DFT results

Crystal & Case & Theory & Remark & Result \\
\hline
C11b MoSi$_2$ (112)[1-10] symmetric tilt GB with Sn on Mo sites & solute coverage 1.22 atoms/nm² & PBEsol & not checked against measurements & segregation energy at the most favorable site relative to the corresponding bulk MoSi$_2$ site, negative if segregating -2.73 eV \\
the gas-phase protolysis MoOCl4 + (CH3)3CNH2 → MoO((CH3)3CNH)Cl3 + HCl & - & PW6B95-D3(BJ)//ωB97X-D3(BJ) & the same calculation in ωB97M-V missed its lab check on transition metals' reaction enthalpies & heat of reaction ΔH at 298 K -30.3 kJ/mol \\